DFT results

| Compound | Symmetry | Case | Theory | Result | experiment |
|---|---|---|---|---|---|
| nickel manganese oxide (NiMnO3) | R3c | - | r²SCAN | maximum on-site magnetic moment 2.44 μ_B; magnetisation μ_0M 0.25 T; magnetic energy difference ΔE = E_other − E_FM (lowest-energy other order) -69 meV per magnetic atom | NiMnO3 (R-3): ordered moment = 2.2 μB (for Mn, neutron diffraction); NiMnO3 (ilmenite, R-3): saturation magnetisation = 0.126 T (298 K) |
| Cr-Mn-Pd compound CrMn2Pd | Pmma | - | r²SCAN | heat of formation -0.24 eV/atom | - |
| yttrium nickel oxide (Y2Ni2O5) | Pnma | - | r²SCAN+U | maximum on-site magnetic moment 1.69 μ_B; magnetisation μ_0M 0.00 T; magnetic energy difference ΔE = E_other − E_FM (lowest-energy other order) -31 meV per magnetic atom | - |
| Rb2K4CdP2Te | R-3m | - | HSE06 | theoretical band gap E_g 1.56 eV | - |
| cobalt rhodium antimonide (Co2RhSb3) | Immm | - | r²SCAN+rVV10 | calculated density 9.29 g/cm^3; signed distance to the hull of all other phases (positive above) 269 meV atom⁻¹; E_coh 4.05 eV/atom; total density of states (TDOS) at E_F 0.49 per eV per atom | - |
| RbAgSnBi2 | I4mm | - | r²SCAN | heat of formation -0.19 eV/atom | - |
| barium zirconium oxide (Ba3Zr2O6) | I4/mmm | - | r²SCAN | calculated density 5.96 g/cm^3; signed distance to the hull of all other phases (positive above) 102 meV atom⁻¹; E_coh 6.31 eV/atom; total density of states (TDOS) at E_F 0.10 per eV per atom | - |
| strontium ruthenium oxide (Sr7Ru2O12) | R32 | u: 7.7, double counting: following, bands: pbesol, kelvin: 600 | PBEsol+DMFT at 600 K with U = 7.7 eV, paramagnetic | DMFT spectral gap in the paramagnetic state 0.9 eV; largest long-lived local moment of the paramagnet along a single axis from dynamical mean-field theory 2.43 μ_B; maximum instantaneous local moment along a single axis (DMFT) 2.73 μ_B | - |
| titanium chromium gallium oxide (Ti3Cr2Ga3O) | P6_3/mcm | - | r²SCAN | volume 13.6 Å3/atom | - |
| iron lead antimonide (FePb2Sb) | C2/m | - | r²SCAN+rVV10 | volume 27.1 Å3/atom | - |
| La5P3Te | Cmcm | - | HSE06 | calculated density 5.59 g/cm^3 | - |
| niobium manganese tin germanide (Nb4Mn8Sn3Ge) | Pm-3m | double counting: fixed, bands: r2scan, kelvin: 600 | r²SCAN+DMFT at 600 K with a fixed double counting | magnetic-ion contribution to the states at the poorer edge of the DMFT gap (0 if there is no gap or a wide band sets it) 0.00 % | - |
| tantalum chromium aluminum carbide (TaCr2AlC2) | P6_3/mmc | - | PBEsol | heat of formation -0.32 eV/atom | - |
| magnesium gallium carbide (MgGa2C2) | P2_1/m | - | r²SCAN | total magnetic moment per atom 0.00 μB/atom | - |
| platinum indium silicide (PtInSi2) | P1 | - | r²SCAN | volume 19.8 Å3/atom | - |
| nickel indium aluminum oxide (Ni2InAlO5) | P2_1 | - | HSE06 | volume 10.6 Å3/atom | - |